Calculations on a slab model of the orthorhombic Pca21 HfO2 (001) surface (free-standing, 6 cation layers) (polar axis c, 1×2 cell, with 2 × (OH⁻ added on the positive face and H⁺ added on the negative face), doped with 1 Nb for Hf and 1 N for O per 52 Å² cell, dopants in the outermost cation layer at the polarization's positive face) with r²SCAN+rVV10 (remark: not checked against measurements; includes a lasting rearrangement of the host) yield an average effective coordination number of Nb of 5.5, an average Nb bond length of 1.986 Å, an avg. Nb partial charge (Bader) of 2.79 e, a mean number of cations bound to NH2 of 2, a mean bond length of NH2 of 2.24 Å and a mean Bader charge of NH2 of -0.55 e.